* amorphous SiO2 with 4.1 OH per nm², reaction O-H* + O-Sn(iPr)(NMe2)2* → (O)2Sn(iPr)(NMe2)* + HNMe2 (later ligand exchange; following O-H* + Sn(iPr)(NMe2)3 → O-Sn(iPr)(NMe2)2* + HNMe2; the grafted Sn is bonded to one O of the surface), 1.45 nm² cell: r2SCAN+rVV10 (remark: not checked against measurements; one patch of a glass that a learned potential made) reaction energy to the infinitely separated products, at the most favorable site found 0.33 eV
* the reaction cyclo[C(CHC)CH(O)CHCHCH]* + O* → cyclo[C(CHC)CH(O)CHCCH]* + OH* on Rh(100): rev-vdW-DF2 (remark: not checked against measurements) ΔE of reaction with adsorbates at infinite separation 0.48 eV
* HCl_ads → Cl_ads + H_ads on RuAl(110), Al/Ru-terminated: optB88-vdW//rev-vdW-DF2 (remark: not checked against measurements) ΔE of reaction with adsorbates at infinite separation -1.62 eV
* hydroxylated monoclinic HfO2(001), with 7.6 bridging OH per nm², reaction O-H* + O-SiH2(NEt2)* → (O)2SiH2* + HNEt2 (later ligand exchange; following O-H* + SiH2(NEt2)2 → O-SiH2(NEt2)* + HNEt2; the grafted Si is bonded to one O of the surface), in-plane supercell area of 1.06 nm²: RPBE//r2SCAN+rVV10 (remark: not checked against measurements) energy of the separated products relative to the initial state -0.84 eV, E_adsorbed products − E_reactants, before desorption -0.79 eV, energy of desorption of the volatile reaction product -0.05 eV
* Ge(111), with one H on each top Ge atom, etch step (*Ge)2GeF2 + F2(g) → (*Ge)GeF3 + *GeF (F2 breaking the Ge-Ge back bond; once the site has reacted with 1 HF), 1.25 nm² cell: HSE06-D3(BJ)//r2SCAN+rVV10 (remark: not checked against measurements; a ligand bridges two atoms, which the equation doesn't show; other bonds change too) energy change on forming the product from the separated reactants -4.49 eV
* bare C-type (bixbyite) In2O3(111), etch step (*Cl)2(*O)2(*OH)InCl → the surface without it + InCl3(g) (InCl3 leaving; once the site has reacted with 3 HCl), simulation cell of 1.78 nm²: RPBE//r2SCAN+rVV10 (remark: not checked against measurements; it's only for a move to another site; other bonds change too) E(adsorbed products) − E(reactants), before desorption -0.89 eV
* CH3CCHCCH(ads) → CH2CCHCCH(ads) + H(ads) on Al-terminated NiAl(100): r2SCAN+rVV10//rev-vdW-DF2 (remark: not checked against measurements) ΔE of reaction with adsorbates at infinite separation -0.12 eV
* β-ZrF4 (100) surface, ligand transfer F* + Al(C2H5)3 → C2H5* + AlF(C2H5)2, which hands C2H5 to a top Zr atom (originally bonded to 6 F), surface area of 1.54 nm² per cell: r2SCAN+rVV10 (remark: not checked against measurements; the product has a lower form) reaction energy from the separated reactants to the separated products 0.59 eV, energy to desorb the gaseous product 2.52 eV
* Si2Cl6(ads) → SiCl2SiCl3(ads) + Cl(ads) on Si-terminated Mo5Si3(110): RPBE//rev-vdW-DF2 (remark: not checked against measurements) ΔE of reaction with adsorbates at infinite separation -0.73 eV
* bond scission of adsorbed OCHC(C)CHO that gives CHC(C)CHO* and O* on iridium (100): rev-vdW-DF2 (remark: not checked against measurements) ΔE of reaction with adsorbates at infinite separation 0.68 eV
* the reaction RuO(CH2CHCHCH2)* → Ru(CH2CHCHCH2)* + O* on Ru(10-15) precovered with 8.9 O per nm², 1.35 nm² cell: rev-vdW-DF2 (remark: this method puts whole depositions too far uphill; the layer rearranges into a higher form than its reference, and a lower one may exist; the search may have missed a lower arrangement of the layer) ΔE of reaction with adsorbates at infinite separation -0.11 eV
* uncovered Al(111) surface, reaction Me* → CH2* + H* (ligand's decomposition on a metal; following CH4 → Me* + H), A = 1.10 nm² per surface cell: rev-vdW-DF2//r2SCAN+rVV10 (remark: not checked against measurements) net energy change on reaction, ΔE 0.90 eV
* reaction Al(CH3CH(CH2)CH3)2Cl* → Al(CH3CH(CH2)CH3)Cl* + CH3CH(CH2)CH3* on Al/Cu-terminated θ-CuAl2(101): RPBE//rev-vdW-DF2 (remark: this method puts whole depositions too far uphill) ΔE of reaction with adsorbates at infinite separation -0.14 eV
* reaction Al(CH3)3* → Al(CH3)2* + CH3* on Al-terminated γ-TiAl(110) precovered with 4.4 N(CH3)2 per nm², in-plane cell area 1.37 nm²: r2SCAN+rVV10//rev-vdW-DF2 (remark: this method puts whole depositions too far uphill; an adsorbed state may be short-lived; it may split as it lands; the layer rearranges into a higher form than its reference, and a lower one may exist; the slab's lower magnetic state isn't used) ΔE of reaction with adsorbates at infinite separation -0.17 eV
* otherwise clean adatom-reconstructed Ge(111)-2×2 surface, reaction Br* + H* → HBr(g) (recombinative desorption) at an adatom and the nearest rest atom (Ge-Br and Sn-H), A = 1.66 nm² per surface cell: HSE06-D3(BJ)//r2SCAN+rVV10 (remark: not checked against measurements) E_rxn to fully separated products 1.30 eV, E_rxn, adsorbed final state, no desorption 0.97 eV, desorption energy of the volatile product 0.33 eV
* Ni(CH2CHCH2)2* + H* ⟶ Ni(CH2CHCH2)* + CH3CHCH2* on the mixed Ni-Si termination of NiSi(010) with axes b < a < c: RPBE//rev-vdW-DF2 (remark: this method puts whole depositions too far uphill) ΔE of reaction with adsorbates at infinite separation -1.57 eV
* reaction CuCl* → Cu* + Cl* on Al/Cu-terminated η2-CuAl(001) (axes b < c < a): r2SCAN+rVV10//rev-vdW-DF2 (remark: this method puts whole depositions too far uphill) ΔE of reaction with adsorbates at infinite separation 0.41 eV
* reaction Hf(Cp)* + H* → Hf* + CpH* on Hf/N-terminated HfN(100): optB88-vdW//rev-vdW-DF2 (remark: this method puts whole depositions too far uphill) ΔE of reaction with adsorbates at infinite separation 1.61 eV
* ScI2* dissociation into ScI* + I* on ScSi(010) (Sc/Si termination, c < a < b setting): RPBE//rev-vdW-DF2 (remark: this method puts whole depositions too far uphill) ΔE of reaction with adsorbates at infinite separation 0.58 eV
* a-Si4O5N2, reaction Si-N + HCl → Si-Cl + H-N of one molecule with one Si-N bond, at one 1.84 Å Si–N bond selected for a low-energy product, attacked Si coordinated by 3 O and 1 N, leaving N by 3 Si at 110° and 142° to that bond: r2SCAN on r2SCAN+rVV10 geometries (remark: the same calculation in r2SCAN+rVV10 missed its lab check on reaction energies; a learned potential made the glass) reaction energy relative to the gas-phase molecule and the pristine glass (negative = exothermic) -1.38 eV
* a-Y2Si2O7, reaction Si-O + HF → Si-F + H-O of one molecule with one Si-O bond, one reaction site chosen for a low transition state: 1.58 Å bond, attacked Si 4-fold coordinated by O, leaving O linked to 1 Si and 2 Y, making angles of 99° and 158° with the bond: PBE0-D3(BJ) on r2SCAN+rVV10 geometries (remark: the same calculation in r2SCAN+rVV10 missed its lab check on reaction energies; a learned potential made the glass; other bonds change too; the search is unsure in glasses with a metal; the molecule splits at another bond first; the attacked bond doesn't fully break) reaction energy relative to the gas-phase molecule and the pristine glass (negative = exothermic) -0.37 eV
* amorphous Si42C10O64 cell representing H-free SiOC with 9 at.% C, reaction Si-O + CH3OH → Si-OCH3 + H-O of one molecule with one Si-O bond, 3 typical bonds, averaged: rev-vdW-DF2 on r2SCAN+rVV10 geometries (remark: the same calculation in r2SCAN+rVV10 missed its lab check on reaction energies; the glass is a bond-switching model) reaction energy relative to the gas-phase molecule and the pristine glass (negative = exothermic) 0.86 eV
* BH3* → BH2* + H* on Mo(321) precovered with 3.6 N(CH3)2/nm², in-plane cell area 1.11 nm²: optB88-vdW//rev-vdW-DF2 (remark: not checked against measurements; the layer rearranges into a higher form than its reference, and a lower one may exist) ΔE of reaction with adsorbates at infinite separation -0.56 eV
* GaAs (110) surface, otherwise clean, reaction H* + H* → H2(g) (recombinative desorption) at two bonded surface atoms (Ga-H and N-H), A = 1.35 nm² per surface cell: ωB97M-V//r2SCAN+rVV10 (remark: not checked against measurements) E_rxn to fully separated products 1.29 eV, E_rxn, adsorbed final state, no desorption 1.18 eV, desorption energy of the volatile product 0.12 eV
* a-Si2N2O, reaction Si-N + H2S → Si-SH + H-N of one molecule with one Si-N bond, at one Si–N bond (1.72 Å) chosen for its low-lying transition state, where the attacked Si has 1 O and 3 N neighbors and the leaving N has 3 Si, at 87° and 122° to the bond: r2SCAN+rVV10 (remark: this method missed its lab check on reaction energies; a learned potential made the glass; the attacked bond doesn't fully break) reaction energy relative to the gas-phase molecule and the pristine glass (negative = exothermic) 0.76 eV
* dissociation of adsorbed CH3NH into adsorbed CH2NH and H on Mo/Si-terminated tetragonal MoSi2(110): optB88-vdW//rev-vdW-DF2 (remark: not checked against measurements) ΔE of reaction with adsorbates at infinite separation 0.03 eV
* otherwise clean GaAs(001) with the α variant of the centred 4×4 reconstruction, reaction Cl* + H* → HCl(g) (recombinative desorption) at the two atoms of one dimer (Ga-Cl and As-H), mid-block dimer, 1.28 nm² periodic cell: RPBE//r2SCAN+rVV10 (remark: not checked against measurements) E_rxn to fully separated products 0.62 eV, E_rxn, adsorbed final state, no desorption 0.65 eV, desorption energy of the volatile product -0.03 eV
* Si(100)(2×1)-I, one I atop each dimer atom, etch step (*Si)2(*SiI)SiI → the surface without it + SiI2(g) (SiI2 leaving, with its neighbour's I), surface area of 1.18 nm² per cell: HSE06-D3(BJ)//r2SCAN+rVV10 (remark: r2SCAN+rVV10 missed its lab check on desorption; a ligand bridges two atoms, which the equation doesn't show; for the first to leave a perfect terrace; includes the strain of a crowded layer) energy of reaction with the products at infinite separation 5.67 eV
* decomposition of adsorbed W(C2H4)Cl5 to adsorbed WCl5 and adsorbed C2H4 on the W(110) surface: r2SCAN+rVV10//rev-vdW-DF2 (remark: this method puts whole depositions too far uphill) ΔE of reaction with adsorbates at infinite separation -3.85 eV
* surface decomposition of Co(CH2CHCH)* to Co* + CH2CHCH* on the mixed Co/Si termination of CoSi2(110): RPBE//rev-vdW-DF2 (remark: this method puts whole depositions too far uphill) ΔE of reaction with adsorbates at infinite separation -0.82 eV
* clean β-Ga2O3(010), ligand transfer O* + Hacac → O-H* + acac*, which hands acac to a top Ga atom (originally bonded to 3 O), surface area of 1.37 nm² per cell: RPBE//r2SCAN+rVV10 (remark: not checked against measurements; the surface is metastable, as it has a lower form) E_product − E_reactants, with the surface in its lowest-energy form found -2.25 eV
* cleavage of the ring–SiCl3 bond in cyclo[CH(SiCl3)CHCHCHCH]*, giving (Cp)* and SiCl3*, on the (131) face of the C54 phase of TiSi2 terminated by Si/Ti (axes a < b < c): r2SCAN+rVV10//rev-vdW-DF2 (remark: not checked against measurements) ΔE of reaction with adsorbates at infinite separation -2.11 eV